Computed values

DFT-r2SCAN predicts that KNbWO6 (Cc) has a high-frequency dielectric constant of 4.27, a lowest optic-mode frequency ω_opt,min of 35 cm-1, an ω_max(Γ) with LO–TO splitting of 974 cm-1, a largest principal refractive index of 2.12 and a largest principal value of Z*(Nb) of 10.95 e.
DFT-r2SCAN predicts that Cl3 Lu1 (C2/m) has a high-frequency dielectric constant of 2.91.
DFT-r2SCAN gives O3 Rb1 Ta1 (R3̄) a high-frequency dielectric constant of 3.36, a frequency of the lowest-lying optic mode at the zone centre of 83 cm-1 and an ω_max(Γ) with LO–TO splitting of 791 cm-1.
DFT-PBEsol gives UB2O6 (C2/c) a high-frequency dielectric constant of 3.29, a frequency of the lowest-lying optic mode at the zone centre of 16 cm-1, an ω_max(Γ) with LO–TO splitting of 1548 cm-1, a total bandwidth of hyperbolic dispersion of 534 cm-1 and a lowest polar transverse optical phonon frequency ωTO of 117 cm-1.
DFT-r2SCAN gives Bi1 O5 Pb1 V1 (C2/m) a high-frequency dielectric constant of 5.19, a frequency of the lowest-lying optic mode at the zone centre of 13 cm-1 and an ω_max(Γ) with LO–TO splitting of 913 cm-1.
DFT-r2SCAN predicts that Bi1 O8 V2 Y1 (I4̄) has a high-frequency dielectric constant of 5.54, a frequency of the lowest-lying optic mode at the zone centre of 79 cm-1, an ω_max(Γ) with LO–TO splitting of 903 cm-1 and a mean polar phonon frequency of 100 cm-1.
DFT-r2SCAN predicts that Bi1 O2 Se1 Y1 (I4mm) has a high-frequency dielectric constant of 7.61, a frequency of the lowest-lying optic mode at the zone centre of 69 cm-1, an ω_max(Γ) with LO–TO splitting of 549 cm-1 and a mean polar phonon frequency of 82 cm-1.
DFT-r2SCAN gives ZnHfF6 (P21/c) a high-frequency dielectric constant of 2.16, a frequency of the lowest-lying optic mode at the zone centre of 43 cm-1 and an ω_max(Γ) with LO–TO splitting of 657 cm-1.
DFT-r2SCAN predicts that KAlF4 (Pnma) has a high-frequency dielectric constant of 1.80, a lowest optic-mode frequency ω_opt,min of 45 cm-1, an ω_max(Γ) with LO–TO splitting of 740 cm-1 and a reciprocal effective permittivity for polarons (1/ε∞ − 1/ε0) of 0.356.
DFT-r2SCAN gives Bi1 F4 Na1 (R3̄m) a high-frequency dielectric constant of 2.62, a lowest optic-mode frequency ω_opt,min of 85 cm-1, an ω_max(Γ) with LO–TO splitting of 449 cm-1 and a local-mode frequency of sodium with the rest of the lattice clamped of 139 cm-1.
DFT-r2SCAN predicts that CsLuF4 (Cmcm) has a high-frequency dielectric constant of 2.09, a frequency of the lowest-lying optic mode at the zone centre of -32 cm-1 and an ω_max(Γ) with LO–TO splitting of 497 cm-1.
DFT-r2SCAN gives I3 Pb1 Tl1 (Cmcm) a high-frequency dielectric constant of 6.15.